First-principles data

c-silicon, Ni interstitial defect (Ni_i); DD-RSH-CAM; shortest Ni–Si bond length, q = +1 2.32 Å; shortest Ni–Si bond length, q = 0 2.29 Å